First-principles data

RPBE//rev-vdW-DF2 gives the reaction NO* → N* + O* on Al-terminated NiAl(100) a transition-state energy relative to the adsorbed reactant of 0.04 eV.
r2SCAN gives a free-standing 0.44 nm thick (10-10) film of Pt2Al3 in P-3m1 (4 atomic layers, both faces Al-terminated, 300 K, current along [0001]) (remark: not checked against measurements; very sensitive to the Fermi level) a G_ball/W of 0.635 G₀/nm, a Sharvin conductance per unit area of 0.112 ×10¹⁵ S/m², a ballistic conductance per unit area relative to bulk of 0.351 and a conductivity normalised by its bulk value at the same constant τ of 0.180.
rev-vdW-DF2 predicts that an ordered monolayer of the amine C8H19N (R-NH2 → RNH2*, R = octyl) on bare (001)-oriented monoclinic ZrO2 surface (3.73 molecules per nm², 1 per cell) (remark: this kind of calculation missed its lab check; such changes were mostly too negative; the surface may rebuild to a lower form) has a coating-induced vacuum level shift without band bending of -2.33 eV.
r2SCAN gives the (Si_Hf + N_O) complex in ordered Hf0.5Zr0.5O2 in No. 7 (polar orthorhombic phase, Hf and Zr in alternate (001) planes, charge +3, at a 3-fold site of O, C1 symmetry, local vibrational mode: the highest of 2) (remark: its lab check passed, but had no case like this) a harmonic ¹⁴N → ¹⁵N isotope shift for the defect N atom of -19.9 cm^-1 and an isotopic shift Δν in the harmonic approximation (³⁰Si relative to ²⁸Si at the Si atom of the defect) of -1.8 cm^-1.
r2SCAN gives an O atom (neighbours Zn at 1.88 Å (which has 3 O), Ga at 1.94 Å (4 O), Zn at 2.13 Å (5 O), Zn at 2.15 Å (4 O); 2.12 Å from the defect) at an O vacancy (charge +2; the missing O was bonded to 4 Zn; nearest metals Zn at 1.9 Å, Zn at 2.0 Å, Zn at 2.3 Å, Zn at 2.4 Å and Ga at 2.9 Å) in amorphous Ga-Zn-O with Ga:Zn = 1:5 (remark: such values missed their lab check; a learned potential made the glass) a ¹⁷O quadrupolar coupling constant C_Q of -1.95 MHz and an electric field gradient asymmetry parameter of 0.58.
r2SCAN+rVV10 predicts that the ligand transfer O* + COF2 → O-COF* + F*, which hands F to a top Si atom (originally bonded to 4 O) on a-SiO2 with 1.4 free OH/nm² (1.45 nm² cell) (remark: not checked against measurements; one patch of a glass that a learned potential made; the site is in a strained three-membered ring; the surface is metastable, as it has a lower form) has a forward activation barrier starting from the adsorbed reactant of 1.23 eV, an energy of the transition state relative to the isolated reactants of 0.84 eV, a reverse barrier of 3.15 eV and a largest cumulative energy rise between any state and a later one on the reaction pathway of 1.23 eV.
HSE06 gives the (In_Sn + In_Sn) complex in rutile SnO2 in No. 136 (in its lowest form at each charge) (remark: the supercell may bias an open shell's anisotropy; not checked against measurements) a lowest principal value of the elastic dipole tensor for q = -1, E_F = E_VBM (positive = expansive) of 7.7 eV, an intermediate principal value of the force dipole tensor (elastic dipole, positive for dilation of the crystal) in the -1 charge state, E_F at the valence band top of 15.2 eV and a highest principal component of the elastic dipole tensor, P_max (charge state -1, Fermi level at the valence band maximum, positive for expansion of the host) of 17.1 eV.
PBEsol on HSE06 geometries predicts that the Se_O defect in monoclinic HfO2 in No. 14 (charge +1, spin 1/2, on the O site with 3 Hf at a mean 2.08 Å, about C1 symmetry, nucleus: O with 3 Hf at 2.05 to 2.25 Å, 2.44 Å from the atom with the most spin) (remark: this charge is never the stable one) has a ¹⁷O isotropic hyperfine coupling constant of -29.7 MHz, a ¹⁷O anisotropic hfi parameter (A∥ − a)/2 of -31.8 MHz, a ¹⁷O quadrupolar coupling constant C_Q of -1.81 MHz and a Voronoi atomic spin population ρ of 0.202 electrons.
r2SCAN+rVV10 gives an Ag(001) top electrode / P4mm BaTiO3(001) / SrO-terminated SrRuO3(001) bottom electrode stack under short-circuit conditions (17 cation planes thick, ending in TiO2, cubic perovskite SrRuO3 and fcc Ag strained to fit the film, abrupt single-domain model, polarized away from the top interface, planes counted from the interface that the polarization points away from) (remark: not checked against measurements) an out-of-plane polar off-centering of cations relative to anions in cation plane 13 of 0.15 Å, an out-of-plane polar off-centering of cations relative to anions in cation plane 14 of 0.13 Å, an out-of-plane polar off-centering of cations relative to anions in cation plane 15 of 0.15 Å, an out-of-plane polar off-centering of cations relative to anions in cation plane 16 of 0.14 Å and an out-of-plane polar off-centering of cations relative to anions in cation plane 17 of 0.11 Å.
HISS predicts that Sn on Ga's site next to a vacancy of Ga in InGaZnO4 in P2/m (with its cations ordered, net spin 1 μB at charge +1 and 2 μB at charge 0, in a metastable form at charge +1) (remark: may be a broken-symmetry spin state; one charge is never the lowest (negative U); the spin is unsure; the carrier's state changes on the way, so the curve is extrapolated; such barriers missed their lab check, and real ones can be far lower) has an electron capture barrier from Marcus theory (initial charge state +1) of 0.48 eV.
r2SCAN on HSE06 geometries gives the Co_Hf defect in hafnon (HfSiO4) (charge 0, spin 5/2, about Cs symmetry, nucleus: O with 1 Si at 1.63 Å, 1 Co at 1.98 Å and 1 Hf at 2.23 Å, 1.98 Å from the atom with the most spin) a Voronoi atomic spin population ρ of 0.137 electrons.
r2SCAN+rVV10 predicts that the reaction SiH2* → SiH* + H* (further dissociation; following SiH4 → SiH3* + H* and then SiH3* → SiH2* + H*; the grafted Si is bonded to three Co of the surface) on unpassivated Co(0001) surface (0.84 nm² cell) (remark: not checked against measurements) has a barrier height of 0.03 eV and a reverse barrier of 0.23 eV.
r2SCAN gives the Fe_i defect in Mo2N in No. 141 a Bader charge on Fe of -0.62 e, a μ(Fe) of 0 μ_B, a defect relaxation volume of 12.5 Å3 and a d_min(Fe-Mo) of 2.10 Å.
HSE06 + a hydrogenic model with r2SCAN's band mass gives germanium-site erbium in ordered GeSe0.75S0.25 in P-1 (an ordered alloy, on the 2i site with 1 S + 2 Se neighbours at a mean 2.53 Å) (remark: this method missed its lab check; 4f levels left out) a (0/+1) donor level above the valence band of 1.45 eV and a (0/+1) donor level below the conduction band of 0.01 eV.
rev-vdW-DF2 predicts that the band of the O-H stretch of OH bonded to two Al (one mode per cell) at the reacting site after the step O-H* + RuCp2 → O-Ru(C5H5)* + CpH on hydroxylated α-Al2O3(0001) surface with 15.3 bridging OH groups per nm² (1.4 nm² cell) (remark: the product may have lower forms) has a mean internuclear distance r of the bonds taking part in the stretch of 0.972 Å.
HISS predicts that S added to a Si dangling bond backed by two C and one N, near the interface between nitrided SiO2 and the (11-20) face of 4H-SiC (0.7 Å into the 4H-SiC from interface 2) (remark: one site in one model; the site was built around H, so may be tight; a lower structure may be missing; not checked against measurements) has a passivation reaction energy (negative if exothermic) exchanging atoms with orthorhombic S8 (Fermi level at mid-gap of 4H-SiC) of -0.19 eV and a passivation reaction energy (negative if exothermic) from H2S, releasing H2 (Fermi level at mid-gap of 4H-SiC) of 0.31 eV.
binary-encounter-Bethe (BEB) theory on G0W0 levels//ωB97X-D3(BJ) gives gaseous BBr2I (name: dibromoiodoborane) (remark: not checked against measurements) a total electron-impact ionization cross section at 10 eV of 0.00601 Å², a total electron-impact ionization cross section at 12 eV of 1.04 Å², a total electron-impact ionization cross section at 15 eV of 3.67 Å², a total electron-impact ionization cross section at 20 eV of 7.71 Å², a total electron-impact ionization cross section at 30 eV of 12.5 Å² and a total electron-impact ionization cross section at 50 eV of 15.4 Å².
rev-vdW-DF2 predicts that an ordered monolayer of the phosphonic acid C7H9O3P (R-PO(OH)2 → RPO3H* + ½ H2, R = benzyl) on clean Rh(111) single-crystal surface (4.02 molecules per nm², 2 per cell) (remark: not checked against measurements) has a grafting energy per molecule from the vapour onto the ungrafted surface (favourable when negative) of -1.81 eV, a SAM formation energy per area vs the unfunctionalized surface and gas-phase precursor (favorable when negative) of -7.3 eV/nm² and a substrate workfunction (WF) before SAM deposition of 5.45 eV.
r2SCAN+rVV10 predicts that the band of the antisymmetric C-H stretch of CH3 bonded to Al (2 modes per cell) at the reacting site after the step AlHMe2 → AlMe2* + H* on uncovered (110) face of molybdenum (1.1 nm² cell) (remark: the product may have lower forms) has a mean internuclear distance r of the bonds taking part in the stretch of 1.095 Å and a Cartesian IFC between the bonded atoms in the bond direction of 30.0 eV/Å².
LAK with a full core hole on r2SCAN geometries predicts that an O atom (of a hydroxyl; neighbours Ga at 1.97 Å (which has 5 O), Ga at 1.99 Å (5 O), Zn at 2.37 Å (5 O); H at 0.990 Å; 0.99 Å from the defect) at interstitial H (charge +1; as a hydroxyl; nearest metals Ga at 2.3 Å, Ga at 2.5 Å, Ga at 2.5 Å, In at 2.6 Å and Zn at 3.0 Å) in amorphous indium gallium zinc oxide with an atomic ratio of In:Ga:Zn = 2:2:1 (1 eV broadening, energy scale calibrated to ZnO's measured peak) (remark: such values missed their lab check; a learned potential made the glass) has a rising-edge energy at 0.25 Mb in the O K-edge absorption spectrum of 534.31 eV, an intensity-weighted mean energy of the O K-edge absorption (528–548 eV) of 539.93 eV, a location of the 1st of 2 maxima in the O K-edge absorption cross-section of 536.8 eV and an O K-edge XAS peak position (peak 2 of 2) of 546.6 eV.
ωB97M-V/C-PCM//B3LYP-D4 predicts that the aqueous-phase reaction between S(O)2(OH)(OOH) and GeH(OH)(SiH3)2 forming H2SO4 and GeH(OH)(SiH3)(OSiH3) (undissociated molecules at 1 mol/L in pure water, no explicit solvent) (remark: checked against only a few measurements) has a ΔG at 25 °C of -467.7 kJ mol⁻¹.
r2SCAN+rVV10 gives the Ruddlesden-Popper form of Ba5Sn4O13 (stress-free, space group I4/mmm, the ideal Ruddlesden-Popper cell's axes a ≤ b) (remark: this method missed its lab check) a polar soft-mode frequency ω_SM along a of 134 cm^-1, a soft-mode frequency ω_s in the b direction of 134 cm^-1, a wavenumber of the soft transverse optical phonon polarised along c of 142 cm^-1, a relative contribution of the soft mode to the lattice dielectric constant along a of 0.30, a proportion of the ionic dielectric response along b arising from the soft phonon of 0.30 and a Δε_soft/ε_ion along c of 0.33.
r2SCAN with semicore states predicts that an O atom (bonded to 1 In, 2 Ga and 1 Zn at 1.91 to 2.44 Å) in amorphous indium gallium zinc oxide with an atomic ratio of In:Ga:Zn = 1:2:1 (defect-free, quenched sample 6) (remark: such values missed their lab check; a learned potential made the glass) has a ¹⁷O quadrupolar coupling constant C_Q of -3.70 MHz.
HSE06 predicts that the O-decorated V_N near the interface between HfO2 and GaN(0001) (1.5 Å into the GaN from interface 1, the Ga face, (0001), of GaN against HfO2) (remark: one site in one model; one charge is only metastable; this method missed its lab check) has a thermodynamic charge transition level ε(+1/0) referenced to the GaN valence band maximum of 3.33 eV.
HSE06 gives the (C_N + C_N) complex in BN in No. 216 (charge -1, spin 1/2, about C2v symmetry, nucleus: B with 1 C at 1.56 Å and 3 N at 1.57 to 1.58 Å, 1.56 Å from the atom with the most spin, mean of 4 alike) (remark: in a test radical the isotropic part was over 25% off the all-electron value) an isotropic hyperfine parameter a for ¹¹B of -9.86 MHz and a ¹¹B anisotropic hyperfine constant b (A∥ = a + 2b) of 1.09 MHz.
rev-vdW-DF2 gives dissociation of adsorbed cyclo[C(CH3)(SiI3)CHCHCHCH] into adsorbed MeCp and adsorbed SiI3 on Si-terminated ZrSi2(021), with axes c < a < b a TS C···Si distance (bond cleavage) of 2.87 Å, an imaginary frequency of the transition state (magnitude, rigid slab) of 71 cm^-1, a net Bader charge of the adsorbate at the transition state of -1.18 e and a ZPE correction to the forward barrier of -0.07 eV.
HSE06 on r2SCAN geometries gives an O atom (bonded to 3 In; 2.79 Å from the defect) at an O vacancy (charge +2; the missing O was bonded to 4 In; nearest metals In at 2.0 Å, In at 2.6 Å, In at 2.6 Å, In at 2.7 Å and In at 3.6 Å) in amorphous indium gallium zinc oxide with an atomic ratio of In:Ga:Zn = 4:1:1 (remark: such values missed their lab check; a learned potential made the glass; includes a lasting rearrangement of the glass) a ¹⁷O quadrupolar coupling constant C_Q of 4.95 MHz.
PBEsol on HSE06 geometries gives the (Fe_i + Au_Si) complex in diamond cubic Si (charge -1, spin 2, about Cs symmetry, nucleus: Si with 4 Si at 2.33 to 2.43 Å and 1 Fe at 2.41 Å, 2.41 Å from the atom with the most spin, mean of 2 alike) (remark: the ground state is unsure; another electronic state than HSE06's; not a gapped ground state in this method) a Voronoi atomic spin population ρ of 0.089 electrons.
r2SCAN predicts that the Ca interstitial defect in hydrogenated amorphous silicon nitride with excess Si (SiN:H, 13 at.% H) (charge 0, mean over cells) (remark: not checked against measurements; the glass is a bond-switching model; charge or spin leaves the guest in some cells; a lower path may be missing) has a barrier for 10 Å migration out of its deepest site of 2.44 eV.
r2SCAN gives ZnO in No. 186 (wurtzite structure, in biaxial tension in (11-20), equal strains in the plane, free along its normal) a through-thickness strain at 15% equibiaxial strain of -7.2 % and a through-thickness strain at 16% equibiaxial strain of -7.7 %.
binary-encounter-Bethe (BEB) theory on G0W0 levels//ωB97X-D3(BJ) predicts that gaseous CF3I (name: trifluoroiodomethane) (remark: not checked against measurements) has an electron-impact ionisation rate coefficient for Maxwellian electrons at kT = 2 eV of 2.1e-16 m³/s, an electron-impact ionisation rate coefficient for Maxwellian electrons at kT = 3 eV of 1.7e-15 m³/s, an electron-impact ionisation rate coefficient for Maxwellian electrons at kT = 5 eV of 1.1e-14 m³/s and an electron-impact ionisation rate coefficient for Maxwellian electrons at kT = 10 eV of 6.1e-14 m³/s.
HISS gives Cl interstitial in amorphous In-Ga-Zn-O (In:Ga:Zn = 3:2:1) (at a site where it rests at charge -1 as a chloride ion, with Cl bonded to In at 2.60 Å, In at 2.85 Å, Fermi level at the conduction band minimum, against ½Cl2) (remark: a learned potential made the glass; not checked against measurements; one site in one model; includes a lasting rearrangement of the glass) a formation energy of the defect in the -1 charge state of -1.04 eV.